| Compound | Symmetry | System | Theory | Remark | Result |
|---|---|---|---|---|---|
| NiSi (nickel monosilicide) | Pnma, #62 | O at a vacancy trap on the Si sublattice, O next to 1 Si and 3 Ni, including the vacancy's formation, O taken from H2O with release of H2, removed Si referred to the pure element | PBEsol on rescaled r2SCAN geometries | not checked against measurements | energy of solution ΔE_sol (ZPE not included) 3.71 eV; solution energy with zero-point vibrational energy (ZPVE) evaluated at the r2SCAN level 3.49 eV |
| aqueous conversion of [Pt(SO4)2(H2O)2]²⁻ (square planar, singlet, ligand bound by 2 sulfuryl O) to [Pt(SO4)2]²⁻ (square planar, singlet, ligand bound by 4 sulfuryl O) | - | balanced by liquid water; ligand, in any protonation state: sulfate | ωB97M-V/SMD//B3LYP-D4 with no outer waters | not checked against measurements | standard free energy change ΔG° at 25 °C 8.8 kJ/mol |
| inward diffusion of H at the Mo(110) surface | - | the most weakly bound atom of an adsorbed layer of 10.7 H atoms/nm² (6 per cell), with the others left on the surface, from its most stable site up to 2.15 Å deep to that 2.15 to 4.3 Å deep | rev-vdW-DF2 | not checked against measurements; not the effective barrier, as the route passes a lower minimum that would trap the atom | E_TS − E_IS without zero-point energy 0.51 eV |
| transition state 3 of HF/H3O⁺ attack on the In-O bond of the In2O3 model cluster In(OH)2(H2O)-OIn(OH)2(H2O) in water | - | 3 further explicit waters, etchant at 1 mol/L, its parts already together, a path on which the metal first binds the new group; at this point: In-O breaks | B3LYP-D4/C-PCM | - | In-O bond distance (bond to the leaving group) 2.594 Å; unsigned wavenumber of the imaginary mode 82 cm-1 |
| FeF3(01-12) at its fivefold site | - | reaction Fe* + 3 F* + 2 Hacac(g) → Fe vacancy + FeF(acac)2(g) + 2 HF(g) at a top Fe atom (originally bonded to 5 F), 1.33 nm² cell | r2SCAN+rVV10 | this method missed its lab check on which materials etch | overall reaction energy per removed atom 3.67 eV |
| organosilicate glass (SiCOH) with 25% of the bridging O atoms replaced by CH2 (Si32C16O48H32 supercell) | - | reaction Si-O + H2S → Si-SH + H-O of one molecule with one Si-O bond, at one 1.63 Å bond picked for a low transition state, with the attacked Si bonded to 3 O and 1 C, and the leaving O to 2 Si at an angle of 138° to the bond, at the transition state | r2SCAN+rVV10 | the glass is a bond-switching model | Bader charge on the attacked Si atom 2.96 e; Bader effective charge of the departing O atom -1.46 e; AIM charge on the sulfur atom from the reactant molecule -0.60 e; Bader charge q(H) of the transferred atom 0.61 e |
| SiH4 adsorbed on Co/Si-terminated CoSi(100) precovered with 0.6 iPr-dad per nm² | - | 1.56 nm² cell, iPr-dad: 1,4-diisopropyl-1,4-diazabutadiene | rev-vdW-DF2 | an adsorbed state may be short-lived | shortest Si–Co bond length between adsorbate and surface 2.31 Å; shortest H–Co bond length between adsorbate and surface 1.51 Å; maximum Si–H bond distance in the adsorbate 1.86 Å |
| bulk ZnSe (F-43m) in which 1.56% of the zinc sites are occupied by lithium (impurity density 3.4×10²⁰ cm⁻³) | - | periodic array of neutral dopants, at the undoped r2SCAN lattice, no spin-orbit coupling | TASK on r2SCAN geometries | not checked against measurements | impurity scattering potential for holes (rms matrix element times cell volume) at q = 0.48 Å⁻¹ and 0.13 eV from the valence band edge 25 eV Å³ |
| a-InZnO (In:Zn = 1:3) | - | H atom (neighbours Zn at 1.58 Å (which has 2 O), Zn at 2.07 Å (5 O); nearest O at 2.47 and 2.55 Å) at an O vacancy holding one H (charge -1; as H on metal; the missing O was bonded to 1 In and 3 Zn; nearest metals Zn at 1.3 Å, In at 2.0 Å, Zn at 2.1 Å, Zn at 2.3 Å and Zn at 3.1 Å) | r²SCAN | such values missed their lab check, which had only other elements; a learned potential made the glass; it may ionize in a larger cell; metals trap two of the electrons, and in HSE06 such forms are almost never as stable as charge +1 | ²H C_Q 0.058 MHz; η (EFG) 0.12 |
| CF2 adsorbed on bare Si(111), with adatoms and rest atoms (2×2) | - | coverage 0.65 per nm², intact | r2SCAN+rVV10 | the gap nearly closes, so it's sensitive to the cell and method; at best metastable, as a reacted form is lower in r2SCAN+rVV10 | adsorption-induced change in vacuum level, ΔE_vac 0.11 eV; absolute Hirshfeld spin moment of the adsorbate 0.79 μ_B |
| amorphous indium gallium zinc oxide with an atomic ratio of In:Ga:Zn = 5:1:6 | - | O atom (bonded to 1 In and 2 Zn; to 2 In and 2 Zn without the defect; 2.69 Å from the defect) at an O vacancy (charge +2; the missing O was bonded to 4 Zn; nearest metals Zn at 2.0 Å, Zn at 2.1 Å, Zn at 2.1 Å, Zn at 2.3 Å and Ga at 3.3 Å) | r²SCAN | such values missed their lab check; a learned potential made the glass | nuclear quadrupole coupling constant C_Q of ¹⁷O -5.09 MHz; η (EFG) 0.60 |
| the reaction Al(CH3)F* → Al(CH3)* + F* on Al/Ru-terminated RuAl(110) | - | - | RPBE//rev-vdW-DF2 | this method puts whole depositions too far uphill | energy change of the surface reaction, each species adsorbed on its own 0.49 eV |
| bare Ta(110) | - | ordered monolayer of the sulfonic acid C6H6O3S (R-SO3H → RSO3* + ½ H2, R = phenyl), 5.21 molecules per nm², 2 per cell | rev-vdW-DF2 | not checked against measurements | WF of the uncoated surface 5.01 eV |
| amorphous In-Ga oxide (In:Ga = 1:5) | - | Ga atom (with a share of the trapped electrons; neighbours O at 1.90, 1.96 and 1.96 Å; nearest metal Ga at 2.48 Å; 2.41 Å from the defect) at interstitial H (charge -1; as a hydroxyl; nearest metals Ga at 2.4 Å, Ga at 2.5 Å, In at 2.6 Å, Ga at 3.0 Å and Ga at 3.1 Å) | r²SCAN | such values missed their lab check; a learned potential made the glass; metals trap two of the electrons, and in HSE06 such forms are almost never as stable as charge +1 | ⁷¹Ga quadrupolar coupling constant C_Q -29.0 MHz; η (EFG) 0.45 |
| loss of one O atom from adsorbed POF3 to the Pt(111) surface, leaving PF3* and O* | - | - | rev-vdW-DF2 | not checked against measurements | energy change of the surface reaction, each species adsorbed on its own -0.02 eV |
| Ta2C | P-3m1 | O migration by the interstitial mechanism | r2SCAN+rVV10 on rescaled r2SCAN geometries | not checked against measurements | diffusion barrier in the (001) plane without zero-point correction 1.84 eV; energy barrier to diffusion parallel to the (001) plane with zero-point vibrational energy from r2SCAN 1.80 eV |
| a-InGaZnO4 | - | reaction Zn-O + NH3 → Zn-NH2 + H-O of one molecule with one Zn-O bond, at one 2.01 Å bond picked as typical, with the attacked Zn bonded to 4 O, and the leaving O to 2 Zn and 2 In at angles of 107°, 118° and 127° to the bond | r2SCAN+rVV10 | this method missed its lab check on reaction energies; a learned potential made the glass; other bonds change too; the search is unsure in glasses with a metal; the molecule falls apart with next to no barrier | Δ_rE relative to the infinitely separated molecule and glass, negative if exoergic 1.34 eV |
| amorphous GeS2 | - | one CH4 molecule, at one cell's lowest site, centred 3.13 Å from the nearest atom of the undisturbed glass, closest contact H to S 2.91 Å, at rest | r2SCAN+rVV10 | a learned potential made the glass | highest harmonic frequency from the guest-only partial Hessian 3140 cm-1; 2nd highest harmonic frequency of the guest (host atoms fixed) 3130 cm-1; guest harm. vib. freq. (3rd highest, glass fixed) 3110 cm-1; harmonic vibrational frequency of the guest's 4th highest mode with the glass atoms frozen 3000 cm-1; harmonic vibrational frequency of the guest's 5th highest mode with the glass atoms frozen 1530 cm-1; harmonic vibrational frequency of the guest's 6th highest mode with the glass atoms frozen 1510 cm-1 |
| reaction Al(CH3)2Cl* → Al(CH3)2* + Cl* on Al-terminated γ-TiAl(110) precovered with 19.0 Ti per nm² | - | 1.37 nm² cell | rev-vdW-DF2 | the saddle has no imaginary mode on a rigid slab; the surface itself rearranges; the layer rearranges into a lower form than its reference | length of the breaking Al-Cl bond in the transition state 3.16 Å; zero-point energy contribution to the forward activation barrier -0.01 eV |
| amorphous indium gallium zinc oxide with an atomic ratio of In:Ga:Zn = 1:3:2 | - | O atom (bonded to 2 In and 2 Zn; 3.42 Å from the defect) at interstitial H (charge -1; as H on metal; nearest metals In at 1.8 Å, In at 2.3 Å, Ga at 2.4 Å, Ga at 2.7 Å and Ga at 3.1 Å) | LAK on r2SCAN geometries | such values missed their lab check; a learned potential made the glass; usually not the lowest form at this charge; includes a lasting rearrangement of the glass | nuclear quadrupole coupling constant C_Q of ¹⁷O 1.39 MHz |
| freestanding ZrO2 membrane with (100) faces and 6 cation layers, derived from the polar oIII polymorph (Pca2_1) | - | polar axis c, 1×2 cell, bare, doped with 1 Hf for Zr per 51 Å² cell, dopants in the outermost cation layer | LDA on r2SCAN+rVV10 geometries | the same calculation in r2SCAN+rVV10 missed its lab check; the doped film is only metastable; the doped film is only metastable with the dopants in the middle | segregation energy from the film's middle (negative if favorable) 0.082 eV per Hf |
| gaseous C2H3 | - | name: vinyl radical | G0W0@ωB97X-D3(BJ)//ωB97X-D3(BJ) | not checked against measurements | E_B of occupied level 7 (numbered from the HOMO, degenerate levels grouped) 16.3 eV; E_B of occupied level 8 (numbered from the HOMO, degenerate levels grouped) 18.9 eV; E_B of occupied level 9 (numbered from the HOMO, degenerate levels grouped) 19.6 eV; E_B of occupied level 10 (numbered from the HOMO, degenerate levels grouped) 24.4 eV; E_B of occupied level 11 (numbered from the HOMO, degenerate levels grouped) 24.9 eV |
| Cl adatom on bare WC(0001), W-terminated | - | - | rev-vdW-DF2 | not checked against measurements | E_ad, free-atom reference (negative for exothermic adsorption) -4.600 eV |
| unpassivated germanium (100) in the p(2×2) tilted-dimer structure | - | Cl atom (bonded to Si; Cl-Si 2.04 Å; one of 4 alike) of intact adsorbed Si2Cl6, coverage 0.78 per nm² | r2SCAN+rVV10 | at best metastable, as a reacted form is lower | vertical position with respect to the top non-H surface atom prior to adsorption 4.7 Å |